Calculated properties

Sr4Mg3Pd2 (C2/m) was studied in r²SCAN, where its E_f equals -0.34 eV/atom.
AuOCl (R-3) was studied in HSE06, where its calculated energy band gap equals 2.37 eV.
Within r²SCAN, CeNi5Si2 (Immm) is found to have a net spin moment of 0.00 μB per atom.
Y2Ni2Sn (Immm) was studied in r²SCAN, where its 4d-projected local density of states at the Fermi level per eV per yttrium atom equals 0.72, its 3d-projected local density of states at the Fermi level per eV per nickel atom equals 0.53, its 5s-projected local density of states at the Fermi level per eV per tin atom equals 0.028 and its 5p-projected local density of states at the Fermi level per eV per tin atom equals 0.42.